First-principles data

FeSn3 in Cmce, tin-119 Mössbauer spectra; DFT (r2SCAN); ⟨δ⟩ relative to CaSnO3 or SnO2: 2.25 mm/s
Ba2MgPt3Sn4 in P-4m2, tin-119 Mössbauer spectra; DFT (r2SCAN); ⟨δ⟩ relative to CaSnO3 or SnO2: 1.85 mm/s